Task: estimate the DFT (LDA) result for the (010) surface of Sn2GeSi (Pm) (6.4 Å film, hydrogen-capped).
Answer: ionization potential 5.0 eV

Task: estimate the hybrid DFT (HSE06) result for the (11-20) surface of SnGe4S3Te2 (R3m) (6.0 Å film).
Answer: ionization potential 4.8 eV

Task: estimate the DFT (r2SCAN) result for a sheet of MgSn4ZnO6 (Cm) (2 layers) (remark: doubtful).
Answer: ionization potential 5.0 eV

Task: estimate the r2SCAN+D3(BJ) result for a (010)-oriented surface of LaAuS$_2$ (No. 12) (slab thickness = 9.2 Å).
Answer: ionization potential 5.4 eV

Q: What does r2SCAN+D3(BJ) give for a sheet of InGaTe2 (P3m1) (2 layers) (remark: doubtful)?
A: The ionization potential is 5.1 eV.

Task: estimate the DFT (r2SCAN) result for a (100)-oriented surface of LiSr$_2$RuO$_6$ (No. 87) (slab thickness = 5.4 Å).
Answer: ionization potential 5.7 eV

Task: estimate the DFT-PBEsol result for a (11$\bar{2}$0)-oriented surface of NaBC (No. 194) (slab thickness = 5.6 Å).
Answer: ionization potential 3.0 eV

Q: What does r2SCAN+D3(BJ) give for an ultrathin sheet of InSe$_3$ (No. 1) (1L nanosheet) (remark: doubtful)?
A: The ionization potential is 5.3 eV.

Task: estimate the DFT-PBEsol result for the (100) surface of Ag2CdSiS4 (I-42m) (5.5 Å film).
Answer: ionization potential 6.0 eV